Calculated properties

According to DFT-HSE06, Al on Si's site next to interstitial H in diamond cubic Si (Fd-3m) (in its lowest form at each charge) has a relaxation volume in charge state 0 of 12.2 Å3, a min. slope of formation energy vs. (001) biaxial tensile strain across orientational variants of the defect, charge 0 of -98 meV/%, a largest (most positive or least negative) strain derivative of the formation energy among defect orientations, (001) biaxial tension, q = 0 of -85 meV/%, a lowest slope of formation energy vs. tensile strain among defect orientations, uniaxial stress along [110], charge 0 of -52 meV/% and a maximum ∂E$_{form}$/∂ε over orientations, uniaxial tension along [110] with lateral relaxation, charge state 0 of -36 meV/%. According to DFT-HSE06, As on N's site in wurtzite GaN (P63mc) (in its lowest form at each charge) (remark: not checked against measurements) has a trace of the relaxation volume tensor for q = +1, E$_{F}$ at the VBM of 17.3 Å3, a relaxation volume for q = +1, E$_{F}$ at the CBM of 23.4 Å3, a change in formation energy per unit tensile biaxial strain in the (001) plane for charge state +1 with the Fermi level at the valence band maximum of -301 meV/%, a dE_f/dε for uniaxial stress ∥ [100] (ε > 0 in tension, q = +1, E$_{F}$ = E$_{VBM}$, min. over orientations) of -126 meV/% and a strain coefficient of the formation energy (tension positive) for uniaxial loading along [100] with free lateral relaxation, most positive over orientations, charge +1, Fermi level at E$_{V}$ of -55 meV/%. According to DFT-r2SCAN, a phosphorus-on-silicon substitution next to an interstitial fluorine atom in 4H-carborundum (global-minimum configuration found for each charge state) (remark: not checked against measurements) has a relaxation volume in charge state 0 of 6.4 Å3, a formation energy sensitivity to equibiaxial tensile strain in the (001) plane for the defect with charge 0, ∂E$_{form}$/∂ε of -152 meV/%, a lowest slope of formation energy vs. tensile strain among defect orientations, uniaxial stress along [100], charge 0 of -66 meV/% and a maximum ∂E$_{form}$/∂ε over orientations, uniaxial tension along [100] with lateral relaxation, charge state 0 of -50 meV/%. At the DFT-HSE06 level, a manganese-on-magnesium substitution in B1 magnesium monoxide (global-minimum configuration found for each charge state) (remark: not checked against measurements) shows a trace of the relaxation volume tensor for q = +1, E$_{F}$ at the VBM of 0.6 Å3 and a relaxation volume for q = +1, E$_{F}$ at the CBM of 10.9 Å3. At the DFT-HSE06 level, an oxygen self-interstitial next to an oxygen self-interstitial in sapphire (aluminum(III) oxide) (global-minimum configuration found for each charge state) (remark: not checked against measurements) shows a relaxation volume in charge state 0 of 25.1 Å3, a formation energy sensitivity to equibiaxial tensile strain in the (001) plane for the defect with charge 0, ∂E$_{form}$/∂ε of -328 meV/%, a lowest slope of formation energy vs. tensile strain among defect orientations, uniaxial stress along [100], charge 0 of -128 meV/% and a maximum ∂E$_{form}$/∂ε over orientations, uniaxial tension along [100] with lateral relaxation, charge state 0 of -108 meV/%. According to DFT-HSE06, a copper-on-zirconium substitution in monoclinic zirconium(IV) oxide (global-minimum configuration found for each charge state) (remark: the spin is unsure; not checked against measurements) has a trace of the relaxation volume tensor for q = -1, E$_{F}$ at the VBM of -0.8 Å3, a relaxation volume for q = -1, E$_{F}$ at the CBM of -0.2 Å3, a change in formation energy per unit tensile biaxial strain in the (001) plane for charge state -1 with the Fermi level at the valence band maximum of -38 meV/% and a ∂E$_{form}$/∂ε for [100] uniaxial loading with free lateral relaxation, tensile strain positive, charge -1, Fermi energy at the VBM of -2 meV/%. According to DFT-r2SCAN, an interstitial chlorine atom in tetragonal Al$_{3}$Ru$_{2}$ (I4/mmm) (most favorable position, Cl surrounded by 2 Al and 4 Ru atoms) (remark: rough, from a coarse k-mesh) has a relaxation volume of 21.6 Å3. According to DFT-r2SCAN, the ruthenium vacancy at a coherent twin boundary with (111) as the twin plane in cubic elemental ruthenium (Fm-3m) has a relaxation volume at a bulk-like site far from the fault plane of -3.7 Å3. According to DFT-r2SCAN, a fluorine-on-oxygen substitution in ferroelectric orthorhombic hafnium(IV) oxide (global-minimum configuration found for each charge state) (remark: not checked against measurements) has a trace of the relaxation volume tensor for q = +1, E$_{F}$ at the VBM of 0.4 Å3, a relaxation volume for q = +1, E$_{F}$ at the CBM of 2.2 Å3, a change in formation energy per unit tensile biaxial strain in the (001) plane for charge state +1 with the Fermi level at the valence band maximum of -7 meV/% and a ∂E$_{form}$/∂ε for [100] uniaxial loading with free lateral relaxation, tensile strain positive, charge +1, Fermi energy at the VBM of -21 meV/%. According to DD-r2SCAN, a gallium vacancy next to an interstitial hydrogen atom in 3C-gallium monophosphide (global-minimum configuration found for each charge state) (remark: not checked against measurements) has a relaxation volume in charge state 0 of -2.6 Å3, a formation energy sensitivity to equibiaxial tensile strain in the (001) plane for the defect with charge 0, ∂E$_{form}$/∂ε of 17 meV/%, a lowest slope of formation energy vs. tensile strain among defect orientations, uniaxial stress along [110], charge 0 of -8 meV/% and a maximum ∂E$_{form}$/∂ε over orientations, uniaxial tension along [110] with lateral relaxation, charge state 0 of 25 meV/%. According to DFT-r2SCAN, a lanthanum vacancy next to an oxygen vacancy in hexagonal lanthanum sesquioxide (global-minimum configuration found for each charge state) (remark: not checked against measurements) has a trace of the relaxation volume tensor for q = -2, E$_{F}$ at the VBM of 6.8 Å3 and a relaxation volume for q = -2, E$_{F}$ at the CBM of 6.2 Å3. According to RPBE, the vacancy in alpha-titanium (remark: the same calculation in PBEsol missed its lab check) has a relaxation volume of -6.5 Å3, a biaxial strain coefficient of the formation energy, (001) plane, tensile strain positive of 35 meV/% and a ∂E$_{form}$/∂ε for [100] uniaxial loading with free lateral relaxation, tensile strain positive of 11 meV/%. According to RPBE, Ga on Rh's site next to a vacancy of Rh in Rh (Fm-3m) (in the lowest form on its migration path) (remark: the same calculation in PBEsol missed its lab check) has a relaxation volume of -4.2 Å3. At the RPBE level, substitutional aluminum in ferrite (elemental iron) (remark: this method missed its lab check) shows a relaxation volume of 4.1 Å3, a biaxial strain coefficient of the formation energy, (110) plane, tensile strain positive of -50 meV/% and a ∂E$_{form}$/∂ε for [100] uniaxial loading with free lateral relaxation, tensile strain positive of -13 meV/%. At the DD-r2SCAN level, substitutional yttrium in cubic carbon (Fd-3m) (global-minimum configuration found for each charge state) shows a relaxation volume in charge state 0 of 17.1 Å3, a min. slope of formation energy vs. (001) biaxial tensile strain across orientational variants of the defect, charge 0 of -911 meV/%, a largest (most positive or least negative) strain derivative of the formation energy among defect orientations, (001) biaxial tension, q = 0 of -882 meV/%, a lowest slope of formation energy vs. tensile strain among defect orientations, uniaxial stress along [110], charge 0 of -612 meV/% and a maximum ∂E$_{form}$/∂ε over orientations, uniaxial tension along [110] with lateral relaxation, charge state 0 of -290 meV/%. According to DFT-HSE06, an interstitial cobalt atom in monoclinic ordered Hf$_{0.5}$Zr$_{0.5}$O$_{2}$ (Pc) (ordered alloy, lowest-energy configuration along the migration path) (remark: a rival form or path lies close; not checked against measurements) has a trace of the relaxation volume tensor for q = +3, E$_{F}$ at the VBM of 16.9 Å3 and a relaxation volume for q = +3, E$_{F}$ at the CBM of 22.1 Å3. According to DD-r2SCAN, a beryllium-on-aluminum substitution in 2H-aluminium nitride (global-minimum configuration found for each charge state) (remark: not checked against measurements) has a trace of the relaxation volume tensor for q = -1, E$_{F}$ at the VBM of -3.8 Å3, a relaxation volume for q = -1, E$_{F}$ at the CBM of -10.8 Å3, a change in formation energy per unit tensile biaxial strain in the (001) plane for charge state -1 with the Fermi level at the valence band maximum of -29 meV/% and a ∂E$_{form}$/∂ε for [100] uniaxial loading with free lateral relaxation, tensile strain positive, charge -1, Fermi energy at the VBM of -10 meV/%. At the DFT-r2SCAN level, a cobalt-on-copper substitution in monoclinic AlCu (C2/m) (Cu site with multiplicity 2 and Wyckoff letter a, axes chosen so that β = 125°) shows a ΔV$_{rel}$, 240-site supercell of -2.6 Å3, a shortest defect–Al distance of 2.42 angstrom and a Bader charge of the Co defect atom of -2.22 e. According to DFT-HSE06, a lithium-on-zinc substitution next to a zinc-on-gallium antisite in monoclinic indium gallium zinc oxide (P2/m) (ordered cation sublattice, most stable configuration taken separately for each charge state) (remark: not checked against measurements) has a relaxation volume in charge state 0 of 6.1 Å3, a formation energy sensitivity to equibiaxial tensile strain in the (001) plane for the defect with charge 0, ∂E$_{form}$/∂ε of -91 meV/% and a strain derivative of the defect formation energy under uniaxial tension along [100], charge state 0 of -68 meV/%. At the DFT-r2SCAN level, a carbon-on-nitrogen substitution next to a boron vacancy in c-boron nitride (global-minimum configuration found for each charge state) (remark: not checked against measurements) shows a trace of the relaxation volume tensor for q = -1, E$_{F}$ at the VBM of 2.6 Å3, a relaxation volume for q = -1, E$_{F}$ at the CBM of 2.1 Å3, a lower bound over defect orientations of the formation energy change per unit tensile biaxial strain in the (001) plane, charge -1, Fermi level at VBM of -145 meV/%, a largest (most positive) strain derivative of the formation energy among defect orientations, (001) biaxial tension, charge state -1, Fermi level at the valence band maximum of -79 meV/%, a dE_f/dε for uniaxial stress ∥ [110] (ε > 0 in tension, q = -1, E$_{F}$ = E$_{VBM}$, min. over orientations) of -140 meV/% and a strain coefficient of the formation energy (tension positive) for uniaxial loading along [110] with free lateral relaxation, most positive over orientations, charge -1, Fermi level at E$_{V}$ of -1 meV/%. According to DFT-r2SCAN, a silicon-on-tungsten antisite in tetragonal pentatungsten trisilicide (I4/mcm) (site symmetry m.., multiplicity 16) has a ΔV$_{rel}$, 128-site supercell of 0.3 Å3 and a Bader charge on the Si antisite of -0.07 e. At the RPBE level, substitutional copper in hcp cobalt metal (P6$_{3}$/mmc) (remark: this method missed its lab check) shows a relaxation volume of 1.1 Å3, a biaxial strain coefficient of the formation energy, (001) plane, tensile strain positive of -17 meV/% and a ∂E$_{form}$/∂ε for [100] uniaxial loading with free lateral relaxation, tensile strain positive of -5 meV/%. At the DFT-HSE06 level, an indium-on-zinc substitution next to a zinc vacancy in wurtzite zinc monoxide (P6$_{3}$mc) (lowest-energy structure on the migration pathway) (remark: a rival form or path lies close; not checked against measurements) shows a trace of the relaxation volume tensor for q = -1, E$_{F}$ at the VBM of 5.7 Å3 and a relaxation volume for q = -1, E$_{F}$ at the CBM of 3.2 Å3. At the DFT-HSE06 level, a carbon-on-silicon substitution in low quartz (silicon(IV) oxide) (global-minimum configuration found for each charge state) (remark: not checked against measurements) shows a relaxation volume in charge state 0 of -36.5 Å3, a formation energy sensitivity to equibiaxial tensile strain in the (001) plane for the defect with charge 0, ∂E$_{form}$/∂ε of 128 meV/%, a lowest slope of formation energy vs. tensile strain among defect orientations, uniaxial stress along [100], charge 0 of 29 meV/% and a maximum ∂E$_{form}$/∂ε over orientations, uniaxial tension along [100] with lateral relaxation, charge state 0 of 77 meV/%.